Computed values

Calculations on Ti₂CaO₅ [C2, No. 5] with r²SCAN yield a conduction-band effective mass of 1.20 m_e. Calculations on Mo₂NiK₂O₈ [Cmce, No. 64] with r2SCAN+U yield a conduction-band effective mass of 7.10 m_e. With r2SCAN+rVV10, we obtain for Sm₂LaCs₃Te₆ [C2/m, No. 12] a conduction-band effective mass of 0.50 m_e. With r2SCAN+rVV10, we obtain for monoclinic CsSnCl3 [P21/c] a conduction-band effective mass of 0.79 m_e. Calculations on TaS₄ [C2/c, No. 15] with r2SCAN+rVV10 yield a conduction-band effective mass of 0.63 m_e. With r2SCAN+rVV10, we obtain for C₁₆H₂₀S₂ [C222₁, No. 20] a conduction-band effective mass of 3.40 m_e. Calculations on HfGeSe₃ [Pnma, No. 62] with r2SCAN+rVV10 yield a conduction-band effective mass of 0.54 m_e. With r²SCAN, we obtain for AlCdNaF₆ [Pnma, No. 62] a conduction-band effective mass of 0.70 m_e. Calculations on HfSiTe₄ [Cmc2₁, No. 36] with r2SCAN+rVV10 yield a conduction-band effective mass of 0.47 m_e. With r²SCAN, we obtain for HgCd(SeCN)4 [I-4] a conduction-band effective mass of 1.30 m_e. Calculations on ZrSrBaO₄ [I4mm, No. 107] with r²SCAN yield a conduction-band effective mass of 0.57 m_e. With r²SCAN, we obtain for YB₃O₆ (yttrium metaborate) [Ibam, No. 72] a conduction-band effective mass of 1.10 m_e. With r²SCAN, we obtain for AuAsO₄ [C2/c, No. 15] a conduction-band effective mass of 4.00 m_e. Calculations on SnHg₂Se₄ [I-4, No. 82] with r2SCAN+rVV10 yield a conduction-band effective mass of 0.09 m_e. With r²SCAN, we obtain for YBO₃ (yttrium borate) [Pnma, No. 62] a conduction-band effective mass of 0.73 m_e. Calculations on C₈H₁₅NO₂ [P-1, No. 2] with r2SCAN+rVV10 yield a conduction-band effective mass of 5.20 m_e. With r2SCAN+rVV10, we obtain for TlAcI [P-3m1] a conduction-band effective mass of 0.60 m_e. With r2SCAN+rVV10, we obtain for C₈H₇Cl₂N₃S [P-1, No. 2] a conduction-band effective mass of 3.50 m_e. With r²SCAN, we obtain for K2Sr2PuO6 [C2/m] a conduction-band effective mass of 18.00 m_e. Calculations on Rb2Sc2ZrTe6 [C2/m] with r2SCAN+rVV10 yield a conduction-band effective mass of 0.69 m_e. With r2SCAN+U, we obtain for V₃NaK₂F₁₂ [R-3, No. 148] a conduction-band effective mass of 42.00 m_e. With r2SCAN+rVV10, we obtain for SnBS₃ [P2₁/c, No. 14] a conduction-band effective mass of 0.52 m_e. With r²SCAN, we obtain for Pm5Re2O12 [C2/m] a conduction-band effective mass of 8.30 m_e. Calculations on C₆H₁₀O₅ [C2, No. 5] with r2SCAN+rVV10 yield a conduction-band effective mass of 14.00 m_e.